DFT results

1. TiN (100), bare, reaction AlH3(NMe3) → AlH3* + NMe3* (AlH3(NMe3) = trihydrido(trimethylamine)aluminium), supercell area of 1.16 nm²: r²SCAN+rVV10 (remark: its electronic state is in doubt; the saddle may be that of another motion) Al–N separation at the saddle point for the bond that breaks 3.69 Å, lower limit on the imaginary-mode wavenumber at the TS 53 cm⁻¹, ΔZPE‡ relative to the separated reactants 0.00 eV